Calculated properties

When O-doped Σ5 (310)[001] symmetric tilt grain boundary of bcc W (A = 0.79 nm² per solute) is calculated with RPBE (remark: the same calculation in r2SCAN missed its lab check), the ΔE$_{seg}$ for the lowest-energy segregation site, bulk W interstitial reference (negative = attractive) is -2.52 eV.